Simulation summary

Formula, System, Method, Remark, ⁷³Ge hyperfine principal value A_1 (ordered by increasing magnitude) [MHz], ⁷³Ge hyperfine principal value A_2 (ordered by magnitude) [MHz], Principal ⁷³Ge HFCC of greatest magnitude [MHz]
zinc-blende SiGe, "N substitutional on Si, an ordered alloy, charge 0, spin 1/2, about Td symmetry, nucleus: Ge with 4 Si at 2.40 Å, 5.71 Å from the atom with the most spin, mean of 12 alike", HSE06, the isotropic part lacks core polarization, -1.36, -1.36, -1.40